DFT results

[PET-MAD-S 1.6+D3(BJ) (machine-learned potential)] Li2MgZnN2 (space group R3m), +4.5% shear strain between [11-20] and [1-100]: energy relative to the unstrained cell = 6.285 meV/atom, shear stress = 4.550 GPa
[BEEF-vdW] SrBiAsO6 (space group P312): volume = 15.0 Å³ per atom
[r²SCAN-L] ScSnN (space group P-6m2, no. 187): volume = 17.5 Å³ per atom
[hybrid DFT (HSE06)] Ba2Al3Sn (space group Pmm2, no. 25): density of states within about 0.2 eV of the Fermi level = 0.381 states/eV per atom